Simulation summary

SiH(NMe2)3 adsorbed on amorphous HfO2 with 6.7 F per nm², coverage 0.84 per nm², intact | r2SCAN+rVV10 (remark: one small patch, and a learned potential made the glass; the surface is metastable, as it has a lower form) | shortest bond from adsorbate N to surface Hf: 2.45 Å | largest change in Si-N bond length on adsorption: 0.095 Å | largest change in C-N bond length on adsorption: 0.051 Å | largest change in C-H bond length on adsorption: -0.010 Å